formula & space group & theory & bulk modulus [GPa] \\
\hline
orthorhombic GaTaO$_{4}$ & No. 65 & DFT-LDA & 229 \\
hexagonal ordered NbSe$_{0.25}$S$_{0.75}$ & No. 187 & PET-OMAD-S (machine-learned potential) & 164 \\
tetragonal La$_{2}$AgCu & No. 123 & PET-OMat-S (machine-learned potential) & 50 \\
Hf2WGa3 & R-3m & GGA-PBEsol & 159 \\
orthorhombic In$_{2}$SbAsS$_{6}$ & No. 31 & GGA-PBEsol & 26 \\
FrInTe2 & P63/mmc & GGA-PBEsol & 29 \\
orthorhombic HfSeH$_{2}$ & No. 31 & GGA-PBEsol & 112 \\
Ru2HfSi & P4/mmm & PET-OMAD-S (machine-learned potential) & 235 \\
tetragonal Nb$_{7}$Au & No. 123 & MACE-MPA-0 (machine-learned potential) & 179 \\
hexagonal LiMgP & No. 186 & GGA-PBEsol & 49 \\
tetragonal Y$_{2}$ScInN$_{4}$ & No. 123 & vdW-DF3-opt1 & 175 \\
cubic NiAlAs & No. 216 & GGA-PBEsol & 128 \\